First-principles data

Calculations on C2H5NO2 (P1, triclinic) (4 GPa) with rVV10 yield an enthalpy relative to the P31 structure of -1.99 meV/atom.